Simulation summary

AlIn<sub>2</sub>PAs<sub>2</sub> (space group P3m1)
functional: DFT (PBEsol)
electron band mass: 0.04 m0

SbSc3S4Te2 (space group Cm)
functional: DFT (PBEsol)
electron band mass: 1.18 m0

PbLa2ZrO6 (space group R32)
functional: MGGAC
electron band mass: 1.60 m0

orthorhombic C6H18AlCl3N2 (space group Pnma, orthorhombic)
functional: r2SCAN+D3(BJ)
electron band mass: 1.17 m0

HgZn<sub>4</sub>SeTe<sub>4</sub> (space group P1), +2.4% (001) biaxial strain
functional: r2SCAN meta-GGA
electron band mass: 0.08 m0

PbAuSeF (space group P4/nmm)
functional: optB88-vdW
electron band mass: 0.36 m0

LaYO3 (space group R-3)
functional: r2SCAN meta-GGA
electron band mass: 0.64 m0

ZrMg<sub>2</sub>GeN<sub>4</sub> (space group P2/m)
functional: rVV10
electron band mass: 0.14 m0

C3H9ClSi (space group P21/m), +3% biaxial strain in the (100) plane, other dimensions held
functional: rVV10
electron band mass: 0.54 m0

NbTaIn<sub>2</sub>O<sub>8</sub> (space group P2)
functional: DFT-LDA
electron band mass: 1.14 m0

Zn<sub>3</sub>Mg<sub>2</sub>O<sub>5</sub> (space group Imm2)
functional: DFT (PBEsol)
electron band mass: 0.24 m0

Bi<sub>2</sub>CaO<sub>6</sub> (space group P-31m), -0.5% (10-10) biaxial strain
functional: r2SCAN meta-GGA
electron band mass: 0.37 m0